Simulation summary

We ran r2SCAN on Ge1 Rh3 in Pm$\bar{3}$m and found that its density is 11.44 g/cm³, its cohesive energy is 5.25 eV/atom and its states at Fermi level is 1.182 per eV per atom.